First-principles data

## bare RuAl(110), N atom (in C8H24N4Ta; bonded to 2 C and Ta, and to Ru of the surface; one of 2 alike) of reacted Ta(NMe2)5 (split into C8H24N4Ta (on Al and Ru), C2H5N (on Al and Ru) and H (on Ru)), coverage 1.00 per nm²
r2SCAN ΔSCF on r2SCAN+rVV10 geometries results
remark: not checked against measurements; other products may be lower
core-level N 1s binding-energy shift (relative to N bonded to 2 C and Ta in gaseous Ta(NMe2)5, a mean over 5 such atoms, after adding the adsorbate-free surface's work function): 0.36 eV
initial-state part of the N 1s shift (relative to N bonded to 2 C and Ta in gaseous Ta(NMe2)5, a mean over 5 such atoms, after adding the adsorbate-free surface's work function): 2.43 eV
final-state (screening) part of the N 1s shift (relative to N bonded to 2 C and Ta in gaseous Ta(NMe2)5, a mean over 5 such atoms, after adding the adsorbate-free surface's work function): -2.07 eV

## pristine monoclinic ZrO$_{2}$($\bar{1}$11), N atom (bonded to 2 N, and to Zr of the surface) of intact adsorbed benzotriazole, coverage 0.75 per nm²
PBEsol ΔSCF on r2SCAN+rVV10 geometries results
remark: not checked against measurements; less sure, as electrons probably drifted into a level that the hole pulls down
core-level N 1s binding-energy shift (relative to N bonded to 2 N in gaseous benzotriazole): 0.65 eV

## Si$_{3}$N$_{4}$/Al$_{0.25}$Ga$_{0.75}$N (polar faces), N atom (bonded to 4 Si at 1.69 to 1.85 Å; 4.3 Å from the defect's centre; 3.4 Å into the amorphous Si3N4 from the interface at the N face (000-1) of Al0.25Ga0.75N) at an N vacancy (charge +3; 0.8 Å into the Al0.25Ga0.75N from the interface at the N face (000-1) of Al0.25Ga0.75N) in a stack
HSE06 ΔSCF results
remark: atoms' shifts narrowly missed their lab check; one small model of the interface
core-level N 1s binding-energy shift (relative to the same atom without the defect): 2.04 eV

## monoclinic HfO$_{2}$(010) slab contacted on both sides by TiN(001), with a surplus of 3.7 O atoms nm⁻², N atom (bonded to 5 Ti at 2.04 to 2.10 Å; 2.3 Å from the defect's centre; 2.2 Å into the electrode from the electrode's outer plane) at a Ti vacancy (in the electrode's outer plane) in a stack
r2SCAN ΔSCF results
remark: atoms' shifts narrowly missed their lab check; one small model of the interface; includes a wider rearrangement of the stack; atoms move off their sites
core-level N 1s binding-energy shift (relative to the same atom without the defect): -0.56 eV

## m-ZrO$_{2}$(010) with TiN(001) top and bottom electrodes, N atom (bonded to 5 Ti at 2.05 to 2.15 Å and 1 Al at 2.32 Å; bonded to the added Al; in the electrode's outer plane) at Al on Zr's site (2.4 Å into the monoclinic ZrO2(010) from the electrode's outer plane) in a stack
LAK ΔSCF on r2SCAN geometries results
remark: atoms' shifts narrowly missed their lab check; one small model of the interface; the stack has a lower, rebuilt form; includes a wider rearrangement of the stack; the stack's own moments are left out
core-level N 1s binding-energy shift (relative to the same atom without the defect): -0.20 eV

## clean (001)-oriented C54 TiSi$_{2}$ surface, N atom (bonded to 2 C and Hf, and to Ti of the surface; one of 2 alike) of intact adsorbed Hf(NEtMe)4, coverage 0.64 per nm²
PBEsol ΔSCF on r2SCAN+rVV10 geometries results
remark: not checked against measurements; the thin slab distorts; the surface is metastable, as it has a lower form
core-level N 1s binding-energy shift (relative to N bonded to 2 C and Hf in gaseous Hf(NEtMe)4, after adding the adsorbate-free surface's work function): -0.63 eV

## fluorine-terminated m-HfO$_{2}$(001) with a bridging F density of 7.6 nm⁻², N atom (bonded to 2 C and Si) of intact adsorbed SiMe2(NMe2)2, coverage 0.95 per nm²
HSE06 ΔSCF on r2SCAN+rVV10 geometries results
remark: not checked against measurements; one of several forms of this termination; the surface is metastable, as it has a lower form
core-level N 1s binding-energy shift (relative to N bonded to 2 C and Si in gaseous SiMe2(NMe2)2): 0.48 eV

## NH$_{2}$- and NH-covered beta-phase Si$_{3}$N$_{4}$(0001) (6.0 and 6.0 per nm², respectively), N atom (in a molecule with no bond to the surface; bonded to 2 C and Zr; accepting an H bond from N; one of 4 alike) of intact adsorbed Zr(NMe2)4, coverage 0.67 per nm²
r2SCAN ΔSCF on r2SCAN+rVV10 geometries results
remark: not checked against measurements
core-level N 1s binding-energy shift (relative to N bonded to 2 C and Zr in gaseous Zr(NMe2)4): -0.69 eV
initial-state part of the N 1s shift (relative to N bonded to 2 C and Zr in gaseous Zr(NMe2)4): 0.14 eV
final-state (screening) part of the N 1s shift (relative to N bonded to 2 C and Zr in gaseous Zr(NMe2)4): -0.83 eV

## bare 4H-SiC(11-20), N atom (bonded to 2 C and Hf, and to Si of the surface; one of 3 alike) of intact adsorbed Hf(NMe2)4, coverage 0.93 per nm²
r2SCAN ΔSCF on r2SCAN+rVV10 geometries results
remark: not checked against measurements; partly dissociated, with a bond stretched by over 18%
core-level N 1s binding-energy shift (relative to N bonded to 2 C and Hf in gaseous Hf(NMe2)4): 2.09 eV
initial-state part of the N 1s shift (relative to N bonded to 2 C and Hf in gaseous Hf(NMe2)4): 3.53 eV
final-state (screening) part of the N 1s shift (relative to N bonded to 2 C and Hf in gaseous Hf(NMe2)4): -1.44 eV

## SiO$_{2}$ on the Si$_{3}$N$_{4}$ substrate, N atom (bonded to 3 Si at 1.70 to 1.76 Å; 2.9 Å from the defect's centre; 6.2 Å into the amorphous Si3N4 from the other interface) at an N vacancy (charge 0; spin moment 1 μB; 6.2 Å into the amorphous Si3N4 from the interface) in a stack
HSE06 ΔSCF results
remark: atoms' shifts narrowly missed their lab check; one small model of the interface; the mean of any spin-split line
core-level N 1s binding-energy shift (relative to the mean line inside the amorphous Si3N4 without the defect): -0.11 eV

## SiO$_{2}$ film on the GaN(1$\bar{1}$00) substrate, N atom (bonded to 4 Ga at 1.95 to 1.97 Å; 3.2 Å from the defect's centre; 3.4 Å into the GaN from the interface) at an N vacancy (charge +1; 4.4 Å into the GaN from the interface) in a stack
PBEsol ΔSCF on HSE06 geometries results
remark: atoms' shifts narrowly missed their lab check; one small model of the interface
core-level N 1s binding-energy shift (relative to the same atom without the defect): 0.40 eV
initial-state part of the N 1s shift (relative to the same atom without the defect): 0.51 eV
final-state (screening) part of the N 1s shift (relative to the same atom without the defect): -0.11 eV

## adsorbate-free wurtzite-type ZnO(10$\bar{1}$0), N atom (in C2H6N; bonded to 2 C, and to 2 Zn of the surface) of the adsorbed product of the step ZrCp(NMe2)3 → Zr(C5H5)(NMe2)2* + NMe2*, coverage 0.75 per nm²
PBEsol ΔSCF on r2SCAN+rVV10 geometries results
remark: not checked against measurements; the product may have lower forms
core-level N 1s binding-energy shift (relative to N bonded to 2 C and Zr in gaseous ZrCp(NMe2)3, a mean over 3 such atoms): 0.08 eV

## TiN(111)/orthorhombic Hf$_{0.5}$Zr$_{0.5}$O$_{2}$/TiN(111) stack with 5.6 additional O atoms per nm², N atom (bonded to 5 Ti at 1.96 to 2.11 Å; 2.2 Å from the defect's centre; 1.1 Å into the electrode from the electrode's outer plane that the polarization points towards) at a Ti vacancy (2.3 Å into the electrode from the electrode's outer plane that the polarization points towards) in a stack
PBEsol ΔSCF on r2SCAN geometries results
remark: atoms' shifts narrowly missed their lab check; one small model of the interface; the oxide has a head-to-head domain wall
core-level N 1s binding-energy shift (relative to the same atom without the defect): -0.61 eV
initial-state part of the N 1s shift (relative to the same atom without the defect): -0.56 eV
final-state (screening) part of the N 1s shift (relative to the same atom without the defect): -0.05 eV

## c-BN, Be–vacancy defect pair (Be$_\text{B}$–Vac$_\text{N}$), charge +2, atom: N with 3 B at 1.52 to 1.57 Å and 1 Be at 1.58 Å, 1.6 Å from the defect
HSE06 ΔSCF on r2SCAN geometries results
remark: such values missed their lab check
core-level N 1s binding-energy shift (relative to the perfect crystal): 0.33 eV

## adsorbate-free Pd(111), N atom (bonded to 2 C and Hf; one of 2 alike) of intact adsorbed Hf(NMe2)4, coverage 0.95 per nm²
r2SCAN ΔSCF on r2SCAN+rVV10 geometries results
remark: not checked against measurements
core-level N 1s binding-energy shift (relative to N bonded to 2 C and Hf in gaseous Hf(NMe2)4, after adding the adsorbate-free surface's work function): -0.18 eV
initial-state part of the N 1s shift (relative to N bonded to 2 C and Hf in gaseous Hf(NMe2)4, after adding the adsorbate-free surface's work function): 1.60 eV
final-state (screening) part of the N 1s shift (relative to N bonded to 2 C and Hf in gaseous Hf(NMe2)4, after adding the adsorbate-free surface's work function): -1.78 eV

## adsorbate-free Cu(111), N atom (in H3N2; bonded to H and N, and to 2 Cu of the surface) of the adsorbed product of the step N2H4 → NHNH2* + H* (N2H4 dissociates at a bond to H), coverage 1.14 per nm²
r2SCAN ΔSCF on r2SCAN+rVV10 geometries results
remark: not checked against measurements; the product may have lower forms
core-level N 1s binding-energy shift (relative to N bonded to 2 H and N in gaseous N2H4, after adding the adsorbate-free surface's work function): -2.52 eV
initial-state part of the N 1s shift (relative to N bonded to 2 H and N in gaseous N2H4, after adding the adsorbate-free surface's work function): 1.54 eV
final-state (screening) part of the N 1s shift (relative to N bonded to 2 H and N in gaseous N2H4, after adding the adsorbate-free surface's work function): -4.06 eV

## C-type Y$_{2}$O$_{3}$, N–Si defect pair (N$_\text{O}$–Si$_\text{Y}$), charge 0, on the Y site with 6 O at 2.25 to 2.33 Å, atom: N with 1 Si at 1.74 Å and 3 Y at 2.43 to 2.48 Å, part of the defect
r2SCAN ΔSCF results
remark: such values missed their lab check
core-level N 1s binding-energy shift (relative to N on O's site at charge -1): 1.17 eV
initial-state part of the N 1s shift (relative to N on O's site at charge -1): 0.93 eV
final-state (screening) part of the N 1s shift (relative to N on O's site at charge -1): 0.24 eV

## adsorbate-free Mo(110), N atom (bonded to H and 2 C, and to Mo of the surface) of intact adsorbed HNEt2, coverage 0.89 per nm²
RPBE ΔSCF on r2SCAN+rVV10 geometries results
remark: not checked against measurements
core-level N 1s binding-energy shift (relative to N bonded to H and 2 C in gaseous HNEt2, after adding the adsorbate-free surface's work function): -0.11 eV

## adsorbate-free Co(0001), N atom (bonded to 3 C, and to Co of the surface) of intact adsorbed NEt3, coverage 1.19 per nm²
RPBE ΔSCF on r2SCAN+rVV10 geometries results
remark: not checked against measurements; the hole is probably overscreened in this small cell
core-level N 1s binding-energy shift (relative to N bonded to 3 C in gaseous NEt3, after adding the adsorbate-free surface's work function): 0.31 eV

## beta-Ga$_{2}$O$_{3}$ (010) (clean surface), N atom (in C4H12NSi; bonded to 2 C and Si, and to Ga of the surface) of reacted SiMe2(NMe2)2 (split into C4H12NSi (on Ga and O) and C2H6N (on Ga)), coverage 0.73 per nm²
HSE06 ΔSCF on r2SCAN+rVV10 geometries results
remark: not checked against measurements; the surface is metastable, as it has a lower form; other products may be lower
core-level N 1s binding-energy shift (relative to N bonded to 2 C and Si in gaseous SiMe2(NMe2)2): 1.82 eV

## wurtzite GaN [P6$_{3}$mc, No. 186], B–Li defect pair (B$_\text{Ga}$–Li$_\text{i}$), charge +1, atom: N with 1 B at 1.68 Å, 3 Ga at 2.01 to 2.05 Å and 1 Li at 2.29 Å, 1.7 Å from the defect
r2SCAN ΔSCF results
remark: such values missed their lab check
core-level N 1s binding-energy shift (relative to the perfect crystal): 0.69 eV
initial-state part of the N 1s shift (relative to the perfect crystal): 0.76 eV
final-state (screening) part of the N 1s shift (relative to the perfect crystal): -0.07 eV

## commensurately strained Al$_{0.25}$Ga$_{0.75}$N on (0001) GaN, N atom (bonded to 4 Ga at 1.94 to 1.97 Å; 5.1 Å from the defect's centre; 1.0 Å into the Al0.25Ga0.75N from the interface at the Ga face (0001) of GaN) at an N vacancy (charge +1; 6.1 Å into the Al0.25Ga0.75N from the interface at the Ga face (0001) of GaN) in a stack
PBEsol ΔSCF on HSE06 geometries results
remark: atoms' shifts narrowly missed their lab check; one small model of the interface; the alloy is an ordered stand-in; includes this model's interface dipole
core-level N 1s binding-energy shift (relative to the mean line inside the GaN without the defect): 0.34 eV
initial-state part of the N 1s shift (relative to the mean line inside the GaN without the defect): 0.36 eV
final-state (screening) part of the N 1s shift (relative to the mean line inside the GaN without the defect): -0.02 eV

## Al2SiO5 on GaN(0001), N atom (bonded to 1 Ge at 1.81 Å and 3 Ga at 1.98 to 2.13 Å; bonded to the added Ge; 1.5 Å into the GaN from the interface at the Ga face (0001) of GaN) at a Ga dangling bond (backed by three N) with Ge in place of the Ga (charge +2; 1.3 Å into the GaN from the interface at the Ga face (0001) of GaN) in a stack
HSE06 ΔSCF results
remark: atoms' shifts narrowly missed their lab check; one small model of the interface
core-level N 1s binding-energy shift (relative to the same atom without the defect): 2.07 eV

## F-terminated α-cristobalite SiO$_{2}$(101) (4.9 F/nm²), N atom (in C6H18N3Zr; bonded to 2 C and Zr; one of 2 alike) of reacted Zr(NMe2)4 (split into C6H18FN3Zr (with F from the slab, on O and Si) and C2H6N (on Si)), coverage 0.61 per nm²
r2SCAN ΔSCF on r2SCAN+rVV10 geometries results
remark: not checked against measurements; other products may be lower
core-level N 1s binding-energy shift (relative to N bonded to 2 C and Zr in gaseous Zr(NMe2)4): 1.30 eV
initial-state part of the N 1s shift (relative to N bonded to 2 C and Zr in gaseous Zr(NMe2)4): 1.87 eV
final-state (screening) part of the N 1s shift (relative to N bonded to 2 C and Zr in gaseous Zr(NMe2)4): -0.57 eV